| formula | symmetry | case | functional | G0W0 avg. electron mass m* [m_0] |
|---|---|---|---|---|
| InSiTe3 | R-3 | start: r²SCAN, carriers: electrons | G0W0@r2SCAN, with spin-orbit coupling where it matters, averaged at 300 K, over all directions | 0.40 |